Computed values

When orthorhombic Ta2MoPt5 intermetallic [Cmmm] is calculated with r2SCAN meta-GGA, the mean density of states in a window of roughly ±0.4 eV centred on EF is 0.556 states/eV per atom and the energy relative to the composition-weighted average of Mo3Pt5 and Ta3Pt5 in their Cmmm forms is -117.7 meV atom⁻¹.
When hexagonal SrMg5 intermetallic [P6/mmm] is calculated with MS-PBEl, the mean density of states in a window of roughly ±0.4 eV centred on EF is 0.522 states/eV per atom.
We ran r²SCAN+rVV10 on substitutional Bi (BiTi) (11-fold site) in omega-Ti (1 of 36 replaced) and found that its mean density of states in a window of roughly ±0.4 eV centred on EF is 1.058 states/eV per atom.
When Ga incorporated on the Al sublattice (GaAl) (site 2 of 3) in tetragonal La2Ag3CuAl4 intermetallic [P-4m2] (12.5% Ga substitution) is calculated with HSE12s, the mean density of states in a window of roughly ±0.4 eV centred on EF is 0.508 states/eV per atom.
We ran r2SCAN meta-GGA on rhombohedral Ba2Mg17 intermetallic [R-3m] and found that its mean density of states in a window of roughly ±0.4 eV centred on EF is 0.478 states/eV per atom.
We ran GGA-PBEsol on orthorhombic Mg2NiS3O [Amm2] and found that its mean density of states in a window of roughly ±0.4 eV centred on EF is 0.302 states/eV per atom and its energy relative to the composition-weighted average of Mg2NiO4 and Mg2NiS4 in their Cmmm forms is 90.89 meV atom⁻¹.
We ran r2SCAN meta-GGA on tetragonal IrCuIn4 intermetallic [P4/mmm] and found that its mean density of states in a window of roughly ±0.4 eV centred on EF is 0.415 states/eV per atom.
We ran GGA-PBEsol on Zn incorporated on the Fe sublattice (ZnFe) in edgarite (Nb3FeS6) (1 of 4 replaced) and found that its mean density of states in a window of roughly ±0.4 eV centred on EF is 0.323 states/eV per atom, its spin polarization near the Fermi level is 7.20 %, its net spin magnetisation per cell is 2.002 μB and its largest local magnetic moment (spin contribution) is 0.580 μB.
When Cd incorporated on the Cu sublattice (CdCu) in orthorhombic lanthanum copper oxide La2Cu2O5 [Pbam] (1 of 8 replaced) is calculated with GGA-PBEsol, the mean density of states in a window of roughly ±0.4 eV centred on EF is 0.228 states/eV per atom.
When Zn incorporated on the Si sublattice (ZnSi) in tetragonal yttrium ruthenium palladium silicide YRuPdSi2 [I-4m2] (1 of 10 replaced) is calculated with HSE06 hybrid DFT, the mean density of states in a window of roughly ±0.4 eV centred on EF is 0.299 states/eV per atom.
When Y incorporated on the Sr sublattice (YSr) (15-fold site) in monoclinic Sr3Cu4Al2 intermetallic [C2/m] (1 of 9 replaced) is calculated with GGA-PBEsol, the mean density of states in a window of roughly ±0.4 eV centred on EF is 0.518 states/eV per atom.
We ran HSE06 hybrid DFT on Mg incorporated on the Al sublattice (MgAl) in FeSi-type PtAl (12.5% Mg substitution) and found that its mean density of states in a window of roughly ±0.4 eV centred on EF is 0.285 states/eV per atom.